Computed values

Calculations on FeB-type TiSi [Pnma, #62] (+0.5% biaxial strain parallel to (001)) with PBEsol (remark: without LO-TO splitting) yield a highest phonon wavenumber at q = 0 (without LO–TO splitting) of 457 cm⁻¹. With r2SCAN, we obtain for Ga2Se2Te [I41md] (-4.5% biaxial strain in the (110) plane, other dimensions held) a minimum optical phonon frequency ω_min at the Γ point (imaginary modes negative) of 49.51 cm⁻¹.